revPBE gives rock-salt ytterbium telluride a C33 of 86.5 GPa, a C44 of 18.4 GPa and a C66 of 18.4 GPa.